1. single Cu adatom on Au-substituted W(110) (Au in 1/4 of the top layer): r2SCAN+rVV10 (remark: the added element's arrangement is assumed) d(ad–W), shortest, most stable site 2.54 Å, Δz from the clean surface's topmost atom, at the most stable binding site 1.45 Å, QTAIM (Bader) charge at the minimum-energy site -0.15 e, magnitude of the Hirshfeld atomic spin population N↑ − N↓ of the adatom at the minimum-energy site 0.00 μB